1. Na3BiMg2O6 (C2/m): r2SCAN E_hull 0.0 meV atom⁻¹, E_coh 4.19 eV atom⁻¹, D_calc 5.09 g/cc, formation energy per atom including spin-orbit coupling -1.986 eV atom⁻¹
2. CrFeCo6 (P-6m2): r2SCAN D_calc 8.68 g/cc
3. RuAgAs (P4/nmm): r2SCAN ρλ along the worst axis 74.6 ×10⁻¹⁶ Ω m²
4. La2IrGa8 (P4/mmm): r2SCAN DOS at E_F with SOC 0.34 per eV per atom
5. Zn2GeSiN4 (I-4): r2SCAN non-SOC r2SCAN band gap 3.01 eV
6. ordered Ba0.5Sr0.5Hg2 (P6/mmm): r2SCAN shortest Hg–Hg distance 2.94 Å, Sr–Hg nearest-neighbor distance 3.48 Å, Ba–Hg nearest-neighbor distance 3.68 Å
7. Ni2MnIn (I4/mmm): r2SCAN average Bader volume per Ni atom 13.7 Å³, average Bader volume per Mn atom 11.7 Å³, average Bader volume per In atom 15.8 Å³
8. NaCaAcCl6 (P-31c): r²SCAN+rVV10 Ca–Cl nearest-neighbor distance 2.73 Å, Na–Cl nearest-neighbor distance 2.85 Å, Ac–Cl nearest-neighbor distance 2.89 Å
9. Ag(C2H6N2S)(CN) (P-1): r²SCAN+rVV10 elastic constant C11 20.2 GPa, elastic constant C12 15.8 GPa, elastic constant C13 12.6 GPa, elastic constant C22 28.3 GPa, elastic constant C23 21.8 GPa, elastic constant C33 43.6 GPa
10. MnI2F2 (Cmmm): HSE06 computed E_gap 0.0 eV
11. Na3Bi2Cl9 (P321): r²SCAN+rVV10 shifted to the HSE06 gap refractive index extrapolated to infinite wavelength 1.84, electronic dielectric constant 3.40, RI at 589 nm 1.91, zero-frequency electronic birefringence Δn(0) 0.037, birefringence (λ = 589 nm) 0.043, reciprocal dispersive power 18
12. Y2Pt3InAl4 (P-4m2): r2SCAN formation energy per atom -1.0 eV atom⁻¹
13. TiP2Se6 (Fdd2): r²SCAN+rVV10 average Bader volume per Ti atom 9.8 Å³, average Bader volume per P atom 14.5 Å³, average Bader volume per Se atom 35.2 Å³
14. ScIr6Si4 (P-6m2): r2SCAN average Bader volume per Sc atom 10.8 Å³, average Bader volume per Ir atom 18.9 Å³, average Bader volume per Si atom 8.6 Å³
15. Sr2Ag2In3 (C2/m): r2SCAN G 18.9 GPa, E-modulus 49.5 GPa, negative ratio of transverse to axial strain 0.31, D_calc 6.46 g/cc, B 41.6 GPa, Ranganathan–Ostoja-Starzewski anisotropy index 1.0
16. Ca2LaRuO6 (P-1): r²SCAN shifted to the HSE06 gap refractive index at 36° from [001] at a wavelength of 589 nm 2.27, refractive index at 589 nm for light polarized at 50° to a 2.31, n(589 nm) at 38° from the b axis 2.35
17. BaPt2S3 (P41212): r2SCAN E_hull 0.0 meV atom⁻¹, E_coh 4.89 eV atom⁻¹, D_calc 7.60 g/cc, formation energy per atom including spin-orbit coupling -1.156 eV atom⁻¹
18. RbUOBr4 (C2/m): r²SCAN+rVV10 magnitude of the O quadrupole coupling constant 1.49 MHz, highest-frequency O NQR line 0.445 MHz
19. K3LaPu2S6 (C2/m): r²SCAN+rVV10 E_hull 1 meV atom⁻¹, E_coh 4.79 eV atom⁻¹, D_calc 4.72 g/cc, formation energy per atom including spin-orbit coupling -2.036 eV atom⁻¹
20. La3Mg3In8 (Immm): r2SCAN occupation n_5d per La atom 2.3, occupied La 5d band center relative to the Fermi level -1.93 eV, occupation n_4f per La atom 0.1, occupied La 4f band center relative to the Fermi level -1.30 eV, occupation n_5s per In atom 1.1, occupied In 5s band center relative to the Fermi level -5.97 eV
21. KYC8O8 (P4/mcc): r2SCAN bulk modulus K 49 GPa
22. CaNi (Cmcm): r2SCAN mean Bader charge on calcium atoms 1.27 e, mean Bader charge on nickel atoms -1.27 e
23. TaVO5 (P21/c): r²SCAN shifted to the HSE06 gap refractive index at 4° from [001] at a wavelength of 589 nm 2.12, refractive index at 589 nm nearly normal to the bc plane 2.12, index of refraction along b at a wavelength of 589 nm 2.14
24. CaAg3Fe4O12 (Im-3): HSE06 maximum absolute local magnetic moment on Fe (atomic-sphere integration) 3.90 μB
25. MgZnPbAs2 (P3m1): r²SCAN shifted to the HSE06 gap refractive index extrapolated to infinite wavelength 4.26, electronic dielectric constant 18.1, RI at 589 nm 5.38, zero-frequency electronic birefringence Δn(0) 0.079, birefringence (λ = 589 nm) 0.039, lowest photon energy with direct absorption coefficient α_dir ≥ 1 μm⁻¹ 1.06 eV
26. LaYPd3 (Cmcm): r2SCAN electric field gradient (EFG) V_zz at lanthanum nuclei 2.74 ×10²¹ V/m², (V_xx − V_yy)/V_zz at the La site 0.26, magnitude of the La quadrupole coupling constant 13.7 MHz, highest-frequency La NQR line 2.91 MHz, electric field gradient (EFG) V_zz at yttrium nuclei -1.48 ×10²¹ V/m², (V_xx − V_yy)/V_zz at the Y site 0.45
27. Mg2CdSnCl8 (P2/m): r²SCAN + SOC magnitude of the valence-band spin splitting 0.00 meV, valence-band spin-splitting coefficient α 0.00 eV Å, conduction-band spin splitting Δ_c 0.00 meV, conduction-band spin-splitting coefficient α 0.00 eV Å
28. SrGa (P-1): r2SCAN absorption cross section per unit volume of a small sphere in water from 400 to 700 nm 22 μm²/μm³, absorption cross section per unit volume of a small sphere in water from 700 to 1350 nm 6.2 μm²/μm³
29. LaNi3ZnAl (P2/m): r2SCAN formation energy per atom -0.4 eV atom⁻¹
30. Ag2Nb3TeS6 (Amm2): r2SCAN electric field gradient (EFG) V_zz at silver nuclei -9.21 ×10²¹ V/m², (V_xx − V_yy)/V_zz at the Ag site 0.74, electric field gradient (EFG) V_zz at tellurium nuclei 85.2 ×10²¹ V/m², (V_xx − V_yy)/V_zz at the Te site 0.10
31. Au3In (P63/mmc): r2SCAN imaginary dielectric function ε_2 (interband only) at 3 eV 9.3, imaginary dielectric function ε_2 (interband only) at 5 eV 4.3
32. KH3Se2O8 (P21/c): r²SCAN shifted to the HSE06 gap lowest photon energy with direct absorption coefficient α_dir ≥ 1 μm⁻¹ 6.40 eV, computed absorption onset relative to the band gap 0.58 eV, lowest photon energy with direct absorption coefficient α_dir ≥ 10 μm⁻¹ 7.04 eV, α_dir(589 nm) 0.00 per μm, ideal PCE at 0.5 μm absorber thickness (direct transitions only) 0.0 %